DFT (r2SCAN) run on Sn5Ir3Sr2 (#72) finished: unscreened plasma frequency = 2.40 eV, √⟨v_F²⟩ = 3.50 ×10⁵ m/s, λ × ρ_0 = 32.5 ×10⁻¹⁶ Ω m², lowest plasma frequency ω_p = 2.09 eV, largest intraband plasma frequency = 2.56 eV, product of bulk resistivity and mean free path (ρ_0λ) along the optimal axis = 28.5 ×10⁻¹⁶ Ω m²
DFT (r2SCAN) run on Pt7CaSb2P2 (#139) finished: unscreened plasma frequency = 3.99 eV, √⟨v_F²⟩ = 4.98 ×10⁵ m/s, λ × ρ_0 = 18.1 ×10⁻¹⁶ Ω m², lowest plasma frequency ω_p = 3.40 eV, largest intraband plasma frequency = 4.25 eV, product of bulk resistivity and mean free path (ρ_0λ) along the optimal axis = 15.9 ×10⁻¹⁶ Ω m²
DFT (r2SCAN) run on SnAuScCa (#216) finished: unscreened plasma frequency = 4.10 eV, √⟨v_F²⟩ = 5.56 ×10⁵ m/s, λ × ρ_0 = 18.2 ×10⁻¹⁶ Ω m²
r2SCAN+rVV10 run on Bi2AlBa (#129) finished: unscreened plasma frequency = 4.05 eV, √⟨v_F²⟩ = 7.04 ×10⁵ m/s, λ × ρ_0 = 24.3 ×10⁻¹⁶ Ω m², lowest plasma frequency ω_p = 1.80 eV, largest intraband plasma frequency = 4.79 eV, product of bulk resistivity and mean free path (ρ_0λ) along the optimal axis = 18.4 ×10⁻¹⁶ Ω m²